Task: estimate the PBEsol ΔSCF on r²SCAN+rVV10 geometries result for an N atom (bonded to 2 C and Zr, and to Ti of the surface; N-C 1.46 to 1.47 Å, N-Zr 2.33 Å, N-surface Ti 2.26 Å; one of 2 alike) of intact adsorbed ZrCp(NMe2)3 on bare TiN(100) (coverage 0.86 per nm²) (remark: its lab check passed, but had no case like this; the hole is probably overscreened in this small cell).
Answer: BE(N 1s) relative to the Fermi edge with single-line experimental calibration 399.06 eV and ΔEB(N 1s) relative to the substrate line 1.63 eV

Q: What does LAK on r²SCAN geometries give for an In atom (neighbours O at 2.07, 2.12, 2.16, 2.51 and 2.55 Å; nearest metal In at 3.14 Å; 2.01 Å from the defect) with the most spin in its sphere at an O vacancy (charge +1; the missing O was bonded to 3 In; nearest metals In at 1.9 Å, In at 2.0 Å, In at 2.6 Å, Ga at 2.9 Å and In at 3.1 Å) in reduced-density amorphous InGaZnO₄ (ρ = 5.53 g cm⁻³) (remark: not checked against measurements; a learned potential made the glass; the isotropic part lacks core polarization; this form is never the stable one in HSE06)?
A: The ¹¹⁵In isotropic hyperfine coupling constant is 2300 MHz, the principal value of A(¹¹⁵In) with the smallest magnitude is 2227 MHz, the principal value of A(¹¹⁵In) with the second-largest magnitude is 2229 MHz and the principal ¹¹⁵In hyperfine coupling constant of greatest magnitude is 2445 MHz.

Q: What does HSE06 ΔSCF give for a Zr atom (bonded to 7 O at 2.03 to 2.37 Å; 6.3 Å into the orthorhombic Hf0.5Zr0.5O2 from the interface) in a stack of o-Hf₀.₅Zr₀.₅O₂(100) on a-SiO₂ (remark: atoms' shifts narrowly missed their lab check; one small model of the interface; the alloy is an ordered stand-in)?
A: The Zr 3d XPS chemical shift referenced to the mean line in the interior of the orthorhombic Hf₀.₅Zr₀.₅O₂ is -0.02 eV.

Task: estimate the HSE06 result for substitutional hydrogen on an oxygen site, H_O, in amorphous indium gallium zinc oxide (In:Ga:Zn = 2:3:1) (site average) (remark: a learned potential made the glass; not checked against measurements; in r2SCAN it would probably ionise first at some sites).
Answer: lowest saddle-point energy relative to the metal-bound H state for a single hop to a hydroxyl, q = +1 1.30 eV and ΔE‡ of the lowest-barrier H hop among metals, defect charge +1 1.27 eV

Q: What does CCSD(T)//PBE0-D3(BJ) give for the gas-phase reaction RuCpCl(CO)2 → RuCl(CO)2 + Cp (remark: not checked against measurements)?
A: The enthalpy of bond dissociation at 298 K is 362.4 kJ mol⁻¹.

Q: What does r²SCAN-D4//ωB97X-D3(BJ) give for gaseous MeNHNH2 (name: methylhydrazine) (remark: this method's mean absolute error is over its lab check's limit)?
A: The IE_v is 9.13 eV.

Task: estimate the LDA result for boron-doped wurtzite GaN (12.5% of cation sites) (zero pressure, single Ga₄₂B₆N₄₈ SQS realization, uniform (no nucleation or domain walls) switching through the layered hexagonal structure) (remark: the same calculation in r2SCAN+rVV10 missed its lab check; real films switch at far lower fields).
Answer: ideal coercive field from the steepest point of the switching energy profile, forward 39.0 MV/cm and intrinsic coercive field from the maximum slope of the switching path, backward 38.9 MV/cm

Task: estimate the r²SCAN+rVV10 result for a free-standing (011) film of 4 cation layers cut from polar orthorhombic (Pca21) Hf0.5Zr0.5O2 (polar axis c, Hf and Zr in alternate planes, with 3 H2O taken up on each face and 1 × (H⁺ taken off on the positive face and H⁺ added on the negative face) per 37 Å² cell) (remark: not checked against measurements; sensitive to the arrangement of H; the k-mesh can miss a band edge).
Answer: electron affinity E_vac − EC (bulk EC, surface with positive bound polarization charge) 2.30 eV and electron affinity χ of the negatively poled surface, referenced to the bulk conduction band minimum 1.46 eV

Q: What does rev-vdW-DF2 on r²SCAN+rVV10 geometries give for one Fe atom on free-standing graphene with a divacancy whose 4 rim atoms are replaced by N and O in turn (remark: the same calculation in r2SCAN+rVV10 missed its lab check)?
A: The E_bind at the most favourable binding site, free-atom reference, positive when bound is 3.92 eV and the ΔE_min (ref. adatom on pristine sheet) is -3.37 eV.

Task: estimate the LC-ωPBE-D3(BJ)/SMD//B3LYP-D4 result for the cleavage of the Ge–Si bond by aqueous F⁻ in the Ge(SiH₃)(OH)₂-SiH₃ cluster model of SiGe (with 2 extra explicit water molecules and 1 M etchant, via an associative route) (remark: this method missed its lab check; the change with temperature is unreliable; ωB97M-V's barriers for Ge and SiGe are far above those from measured etch rates).
Answer: base-10 logarithm of the per-bond Eyring rate in s⁻¹ at 80 °C and an etchant concentration of 1 mol L⁻¹ -7.2

Task: estimate the r²SCAN result for an O atom (bonded to 3 In; 3.18 Å from the defect) at an O vacancy holding two H (charge +2; as one H on metal and a hydroxyl; the missing O was bonded to 3 In and 1 Zn; nearest metals In at 2.0 Å, In at 2.5 Å, In at 2.6 Å, Zn at 2.6 Å and In at 3.6 Å) in non-crystalline In–Ga–Zn oxide with [In]:[Ga]:[Zn] = 5:1:3 (remark: such values missed their lab check; a learned potential made the glass).
Answer: ¹⁷O quadrupole coupling C_Q (eQV_zz/h) 6.18 MHz and asymmetry ηQ of the quadrupole coupling tensor 0.40

Task: estimate the LDA result for C-doped rutile TiO₂ (1 C replacing Ti in 8 formula units) (stress-free, space group Cm, the ideal rutile cell's axes a ≤ b) (remark: the same calculation in PBEsol on the r2SCAN+rVV10 structure missed its lab check).
Answer: ε∞ along a 6.03, high-frequency dielectric constant along b 6.18 and high-frequency dielectric constant along c 7.48

Task: estimate the PBEsol + spin-orbit coupling + Landauer transport result for the fcc Cu(111) / W-terminated W5Si3-type W5Si3(110) junction (bottom → top, 12:2 surface cells, ε_max = 1.8%, close-packed rows ∥) (remark: the same calculation in r2SCAN missed its lab check on sharp joins of pure metals; an idealized interface; may not be converged; a lower structure may exist).
Answer: resistance–area product (RA) 2.49 fΩ m², mean electron reflectivity seen from the lower Cu 77.7 %, mean electron reflection probability, upper W₅Si₃ side 45.8 % and conductance per area from the Landauer formula 0.2483 ×10¹⁵ S/m²

Q: What does HSE06 give for a Si atom (bonded to 1 F at 1.62 Å, 1 N at 1.74 Å and 2 Si at 2.33 to 2.36 Å; bonded to the added F; 1.3 Å into the Si from the interface) at a regular Si-Si bond with added F (charge -1; 1.2 Å into the Si from the interface) in a stack of nitrided SiO2 on Si(001) (remark: one small model of the interface; atoms move off their sites)?
A: The IAO atomic charge of silicon in the electronic ground state is 0.98 e.

Task: estimate the r²SCAN result for a Zn atom (neighbours O at 1.90, 1.94 and 2.06 Å; H at 1.62 Å; nearest metal Ga at 2.99 Å; 1.62 Å from the defect) at interstitial H (charge 0; as H on metal; nearest metals Zn at 1.6 Å, In at 2.2 Å, Ga at 2.5 Å, Ga at 3.1 Å and Ga at 3.2 Å) in amorphous In-Ga-Zn oxide (In:Ga:Zn = 1:3:2) (remark: a learned potential made the glass; the structure isn't a minimum in HSE06; the isotropic part lacks core polarization; this form is never the stable one in HSE06).
Answer: ⁶⁷Zn isotropic hyperfine parameter A_iso 19.5 MHz, principal ⁶⁷Zn hyperfine coupling constant of smallest magnitude 13.5 MHz, principal ⁶⁷Zn hyperfine coupling constant of intermediate magnitude 14.4 MHz and ⁶⁷Zn hyperfine coupling Azz (largest-magnitude principal value) 30.6 MHz

Task: estimate the rev-vdW-DF2//r²SCAN+rVV10 result for SiH(NMe2)3 adsorbed on hydroxylated hexagonal La2O3(0001), with 10.0 OH per nm² (0.83 intact molecules per nm²) (remark: not checked against measurements; one of several forms of this termination; the surface is metastable, as it has a lower form).
Answer: adsorption energy E_ads (negative = exothermic) -0.68 eV

Q: What does r²SCAN+rVV10 give for a single Ru adatom on Nb(100) (remark: this method missed its lab check on barriers; the program warned about an electronic state)?
A: The ΔE_hop, easy direction is 1.442 eV.

Task: estimate the r²SCAN on HSE06 geometries result for an interstitial carbon atom (Cᵢ) in AlN (aluminum nitride) (charge 0, spin 1, about Cs symmetry, nucleus: Al with 4 N at 1.92 to 1.96 Å, 2.49 Å from the atom with the most spin) (remark: the ground state is unsure; the isotropic part lacks core polarization).
Answer: isotropic ²⁷Al HFCC -3.41 MHz and ²⁷Al anisotropic hyperfine constant b (A∥ = a + 2b) 1.67 MHz

Task: estimate the r²SCAN on PBEsol geometries result for amorphous Pt2Si (melt-quenched) (remark: even the perfect host changes shape in PBEsol, so it may not keep this structure; a learned potential made the glass).
Answer: approx. PDOS_Pt(EF)/ΣPDOS(EF) 90 % and approx. PDOS_Si(EF)/ΣPDOS(EF) 10 %

Task: estimate the ωB97M-V//ωB97X-D3(BJ) result for the gas-phase ion-pair formation e⁻ + c-Si6H12 → H11Si6⁺ (SMILES [SiH]1[SiH2][SiH2][SiH2][SiH2][SiH2]1) + H⁻ + e⁻ (parent molecule: cyclohexasilane) (remark: not checked against measurements).
Answer: thermochemical threshold Eth(0 K) 9.27 eV

Task: estimate the transition-state theory on rev-vdW-DF2//r²SCAN+rVV10 result for the reaction N-H* + WF6 → N-WF5* + HF at a full inhibitor layer of acetylacetone (enol) (bound by Hacac + NH2* → C5H7O2* + NH3; 3.4 per nm²), less one molecule per cell, on a-Si₃N₄ surface bearing 4.3 NH₂ groups and 4.3 NH groups per nm² (at a gas pressure of 10 Pa, in a 1.16 nm² simulation cell) (remark: not checked against measurements; from a constrained structure, not a true saddle; its edge-sharing tetrahedra may be unusually reactive; one patch of a glass that a learned potential made; the slab has a lower form; with estimated vibrations).
Answer: activation energy of the reaction from the adsorbed state, from the local Arrhenius slope at 400 °C 1.56 eV, log10 of the first-order rate constant for reaction of the adsorbed species, in s⁻¹, at 400 °C 1.0, log10 of the rate constant of the reverse reaction in s⁻¹ at 400 °C 12.9 and log10 of the reaction probability at 400 °C -12.8

Q: What does rev-vdW-DF2 give for the surface reaction CH₃N(C)CH₂_ads → CH₃N(C)CH_ads + H_ads on single-crystal Ni(111)?
A: The breaking C-H bond distance at the TS is 1.68 Å, the transition-state imaginary-mode wavenumber with immobile slab atoms, sign dropped is 835 cm-1, the total net Bader charge of the adsorbed species in the TS geometry is -0.57 e and the zero-point energy correction to the forward activation energy is -0.18 eV.

Q: What does r²SCAN give for Ge substituting for Ga at a c-type threading screw dislocation (TSD) in hexagonal GaN (gallium nitride) [P6₃mc] (b = [0001], line direction [0001], lowest-energy core found, one defect every 10.4 Å along the line) (remark: not checked against measurements)?
A: The charge transition level ε(+1/-1) at the dislocation core, relative to the bulk VBM is 2.18 eV.

Q: What does ωB97M-V//PBE0-D3(BJ) give for the gas-phase reaction TeH(CF3) → TeH + CF3 (remark: spin-orbit coupling is treated only roughly)?
A: The enthalpy of bond dissociation at 298 K is 212.9 kJ mol⁻¹, the ΔG (298 K, 1 bar) is 170 kJ mol⁻¹, the ΔG (500 K, 1 bar) is 141 kJ mol⁻¹ and the ΔG (700 K, 1 bar) is 113 kJ mol⁻¹.